We ran r²SCAN+rVV10 on 1T-HfTe₂ (absolute temperature 600 K) and found that its v_median of heat carriers along the axis of largest κ is 1.4 km/s and its median relaxation time τ of the heat carriers in the direction of maximum thermal conductivity is 11 ps. We ran r²SCAN+U and HSE06 on MgNi2TeO6 (P21/c) and found that its vibrational frequency with the highest IR intensity is 423 cm^-1, its intensity of the strongest IR band is 574 km/mol, its total intensity of the IR-active modes is 5954 km/mol and its largest ωLO among the polar modes is 809 cm^-1. We ran r²SCAN+U on rhombohedral ordered In₀.₅Al₀.₅CrO₃ (R3) and found that its mean on-site interatomic force constant (IFC) for In is 300 N/m, its mean on-site interatomic force constant (IFC) for Al is 272 N/m, its mean on-site interatomic force constant (IFC) for Cr is 366 N/m and its mean on-site interatomic force constant (IFC) for O is 243 N/m. We ran HSE06 on monoclinic MoOCl₃ (P2₁/c) and found that its optical permittivity ε_opt is 3.39, its refraction index is 1.84, its birefringence magnitude is 0.172, its reflectance R (hν < Eg) is 0.088 and its electronic part of the polarisability (αel) is 12.1 Å³ per formula unit. When tetragonal CaAgRhF₆ (P4₂nm) is calculated with r²SCAN (remark: signs depend on the cell's orientation), the NLO coefficient d31 is -11.6 pm/V and the NLO coefficient d33 is 1.76 pm/V. When orthorhombic Mg₂ZnSnF₈ (Cmmm) is calculated with r²SCAN (remark: without LO-TO splitting), the top zone-centre optical mode is 491 cm^-1. We ran r²SCAN on monoclinic CuAl₂O₄ (Cm) and found that its vibrational free energy at 50 K is 80 meV atom⁻¹, its vibrational free energy at 100 K is 79 meV atom⁻¹, its vibrational free energy at 200 K is 74 meV atom⁻¹, its vibrational free energy at 298 K is 62 meV atom⁻¹, its vibrational free energy at 600 K is -6 meV atom⁻¹ and its vibrational free energy at 1000 K is -151 meV atom⁻¹. When tetragonal La₂Hf₂O₅S₂ (I4/mmm) is calculated with r²SCAN, the vibrational frequency with the highest IR intensity is 267 cm^-1, the intensity of the strongest IR band is 2975 km/mol, the total intensity of the IR-active modes is 12062 km/mol and the largest ωLO among the polar modes is 962 cm^-1. We ran r²SCAN on monoclinic LaAuO₃ (P2₁/m) (absolute temperature 600 K) and found that its 3rd-order/2nd-order force ratio in percent for thermal displacements with classical statistics is 23, its percentage share of four-phonon interactions in the scattering of heat-conducting phonons is 7 and its coherences' conductivity κC as a percentage of total lattice thermal conductivity is 5. We ran r²SCAN+rVV10 on tetragonal ordered Sr₀.₅Ca₀.₅S (P4/nmm) (absolute temperature 600 K) and found that its phonon frequency at 50% of cumulative κ_lat (grain size 100 nm) is 91 cm^-1 and its phonon frequency at 90% of cumulative κ_lat (grain size 100 nm) is 155 cm^-1. We ran r²SCAN on monoclinic GdZrF₇ (P2₁) and found that its E above hull is 23 meV atom⁻¹, its cohesive energy per atom is 5.95 eV/atom and its calculated density is 4.40 g cm⁻³. We ran r²SCAN and r²SCAN+rVV10 on orthorhombic Ba₃Sb₂O (Pbam) and found that its optical permittivity ε_opt is 7.89, its ionic dielectric constant is 8.17, its refraction index is 2.81, its birefringence magnitude is 0.288, its reflectance R (hν < Eg) is 0.226 and its electronic part of the polarisability (αel) is 33.4 Å³ per formula unit.